With MACE-MPA-0 (machine-learned potential), we obtain for a substitutional Nb impurity at the Si site (NbSi) in β-Y2Si2O7 (No. 12) (1 in every 6 substituted) a substitution energy of 1.97 eV.

With DFT-LDA, we obtain for a substitutional Pb impurity at the Sn site (PbSn) (site 2 of 2) in ordered Sn0.6Ge0.4Se2 (No. 164) (1 in every 9 substituted) (remark: doubtful: it includes the strain energy of another functional's geometry) a substitution energy of 0.80 eV.